{"compound": "CaGeZn", "space_group": "#187", "method": "vdW-DF3-opt2", "calculated bandgap energy [eV]": 0.00}
{"compound": "Cs3IrF6", "space_group": "C2/m", "system": "neutral O interstitial, 30-atom cell", "method": "HSE06", "calculated widest band gap in the vicinity of the Fermi level [eV]": 1.532, "calculated energy gap between occupied and unoccupied states [eV]": 1.369, "total spin moment ms of the cell [μ_B]": 2}
{"compound": "ordered WGe₀.₂Si₁.₈", "space_group": "#107", "system": "Ti atom occupying a W lattice site (site 3 of 5), x_Ti = 10%", "method": "PBEsol", "mean density of states in a window of roughly ±0.4 eV centred on EF [states/eV per atom]": 0.205}
{"compound": "MnNbPt₁₄", "space_group": "#123", "system": "neutral missing Pt atom (site 5 of 5), 32-site supercell, all Δμ = 0 relative to the elemental phases", "method": "PET-OMat-S (machine-learned potential)", "formation energy [eV]": 1.34}
{"compound": "ordered Ge₀.₆Si₀.₄", "space_group": "#141", "system": "neutral missing Ge atom (next to 2 Ge and 2 Si), supercell size: 30 atoms, chemical potential limit: Si-rich", "method": "r2SCAN", "remark": "doubtful: a label or description may not fit the structure that was computed", "formation energy [eV]": 3.10}
{"compound": "Cl₆IrNaRb₂", "space_group": "#164", "system": "(11-20)-oriented surface, thickness t = 7.0 Å", "method": "PBEsol", "ionization potential [eV]": 5.26}
{"compound": "Al₂AsGaN₂", "space_group": "#156", "system": "Cd atom occupying an Al lattice site (site 3 of 4), sublattice concentration 1/16", "method": "r²SCAN+D4", "remark": "doubtful", "energy of substitution [eV]": 1.89}
{"compound": "Co₃Rh", "space_group": "#194", "system": "(0001)-oriented surface, thickness t = 6.1 Å", "method": "PBEsol", "surface energy [J/m²]": 2.45}
{"compound": "ordered Ba₀.₅Ca₀.₅F", "space_group": "#166", "system": "(10-10)-oriented surface, thickness t = 7.5 Å", "method": "SevenNet-0+D3(BJ) (machine-learned potential)", "surface energy [J/m²]": 0.35}
{"compound": "O₈Ti₃V", "space_group": "#71", "method": "PBEsol", "mean density of states in a window of roughly ±0.4 eV centred on EF [states/eV per atom]": 0.308, "spin polarisation of the electronic states near the Fermi level [%]": 79.08, "largest local spin magnetic moment μ_spin [μ_B]": 0.831, "VO₂–TiO₂ mixing energy (P42/mnm endmembers as reference) [meV per atom]": 24.71}
{"compound": "ZrS2", "system": "As substituting for S in a sheet, 1 in 24", "method": "vdW-DF3-opt2", "calculated widest band gap in the vicinity of the Fermi level [eV]": 0.770, "calculated energy gap between occupied and unoccupied states [eV]": 0.000}
{"compound": "EuCuOSe", "space_group": "P4/nmm", "system": "Zr substituting for Eu, 1 in 8", "method": "SevenNet-0 (machine-learned potential)", "energy of substitution [eV]": -1.56}
{"compound": "CIn₂La₆N", "space_group": "#225", "method": "LDA", "remark": "doubtful: it includes the strain energy of another functional's geometry", "E_f [eV/atom]": -0.65}
{"compound": "IrRh₂", "space_group": "#141", "system": "(001)-oriented surface, thickness t = 22.8 Å", "method": "optB88-vdW", "calculated bandgap energy [eV]": 0.00}
{"compound": "BNU", "space_group": "#63", "system": "(100)-oriented surface, thickness t = 5.3 Å", "method": "HSE06", "calculated bandgap energy [eV]": 0.00}
{"compound": "Ga3Al2As3Sb2", "space_group": "C2", "system": "Ge substituting for As (next to 4 Al), 1 in 9", "method": "HSE06", "calculated widest band gap in the vicinity of the Fermi level [eV]": 0.979, "calculated energy gap between occupied and unoccupied states [eV]": 0.000}
{"compound": "AgCr₄Se₃Te₅Zn", "space_group": "#8", "method": "HSE06", "calculated bandgap energy [eV]": 0.00}
{"compound": "Co₃Si", "space_group": "#194", "system": "Al atom occupying a Si lattice site, sublattice concentration 1/6", "method": "HSE06", "remark": "doubtful: it includes the strain energy of another functional's geometry", "energy of substitution [eV]": -9.57}
{"compound": "Co₄Ir₃", "space_group": "#160", "method": "optB88-vdW", "mean density of states in a window of roughly ±0.4 eV centred on EF [states/eV per atom]": 1.290, "spin polarisation of the electronic states near the Fermi level [%]": -25.18, "largest local spin magnetic moment μ_spin [μ_B]": 1.671}
{"compound": "Mo₂RuV₃", "space_group": "#123", "method": "optB88-vdW", "mean density of states in a window of roughly ±0.2 eV centred on EF [states/eV per atom]": 0.739}
{"compound": "Cu₃GaHf₂", "space_group": "#69", "system": "neutral Ga on the Hf site (next to 10 Cu, 2 Ga and 2 Hf), 36-site supercell, all Δμ = 0 relative to the elemental phases", "method": "PBEsol", "formation energy [eV]": 0.84}
{"compound": "C₄Hf₅N", "space_group": "#87", "system": "(100)-oriented surface, thickness t = 10.9 Å", "method": "r2SCAN", "surface energy [J/m²]": 2.45}
{"compound": "AgCs₄I₃", "space_group": "#65", "system": "Hg atom occupying an Ag lattice site, sublattice concentration 1/4", "method": "LDA", "total spin moment ms of the cell [μ_B]": 1.003, "largest local spin magnetic moment μ_spin [μ_B]": 0.081}
{"compound": "GaMgPd", "space_group": "#189", "method": "SevenNet-0 (machine-learned potential)", "E_f [eV/atom]": -0.62}
{"compound": "GaMg₂", "space_group": "#194", "system": "In atom occupying a Mg lattice site, sublattice concentration 1/36", "method": "WC", "mean density of states in a window of roughly ±0.4 eV centred on EF [states/eV per atom]": 0.376}
{"compound": "ordered In₀.₆₂₅Ga₀.₃₇₅P", "space_group": "#160", "system": "Al atom occupying a Ga lattice site (site 1 of 3), x_Al = 16.7%", "method": "HSE06", "calculated widest band gap in the vicinity of the Fermi level [eV]": 1.444, "calculated energy gap between occupied and unoccupied states [eV]": 1.444}
{"compound": "Co2Pt2Cu3", "space_group": "R3m", "method": "r²SCAN+rVV10", "mean density of states in a window of roughly ±0.4 eV centred on EF [states/eV per atom]": 0.642, "spin polarisation of the electronic states near the Fermi level [%]": -49.17, "largest local spin magnetic moment μ_spin [μ_B]": 2.087}
{"compound": "Ba₂InPt₄Sn", "space_group": "#164", "system": "(10-10)-oriented surface, thickness t = 12.0 Å", "method": "r²SCAN+SOC", "surface energy [J/m²]": 1.21}
{"compound": "SnZr₂", "space_group": "#62", "system": "(001)-oriented surface, thickness t = 13.7 Å", "method": "r²SCAN+SOC", "E_vac − EF [eV]": 3.23}
{"compound": "GeBi2S2Te2", "space_group": "R3m", "method": "rVV10", "cell volume per atom [Å³ per atom]": 29.5}
{"compound": "Ti₅Tl₃", "space_group": "#65", "method": "optB88-vdW", "net spin moment [μB/atom]": 0.11}
{"compound": "GaOSc₃", "system": "thin (110)-oriented layer, ~13 Å thick, indexed on the ordered crystal's axes, outermost Sc replaced by Y", "method": "r2SCAN", "mean density of states in a window of roughly ±0.2 eV centred on EF [states/eV per atom]": 0.717}